Computed values

At the r2SCAN+rVV10 level, CdSiSb2 in I-42d shows a formation energy of 0.04 eV/atom.

At the HSE06 level, BiGaTeO₆ in P312, No. 149 shows a formation energy of -1.34 eV/atom.

According to r²SCAN, MnPt in P4/mmm has a formation energy of -0.73 eV/atom.

At the r2SCAN+rVV10 level, Cs₂Pt₃Se₄ in Fmmm, No. 69 shows a formation energy of -0.81 eV/atom.